tetragonal Am₂TiO₄ in No. 139 by r²SCAN+U -> wavelength (dip in reflectance) 580 nm, reflectance (dip in reflectance) 9 %
orthorhombic HfZr₂NiIr₂Ga₃ in No. 38 by r²SCAN -> wavelength (dip in reflectance) 540 nm, reflectance (dip in reflectance) 47 %
tetragonal Ti₂TaAuC in No. 123 by r²SCAN -> wavelength (dip in reflectance) 700 nm, reflectance (dip in reflectance) 46 %
AcCu2Al in R-3m by r²SCAN -> wavelength (dip in reflectance) 440 nm, reflectance (dip in reflectance) 39 %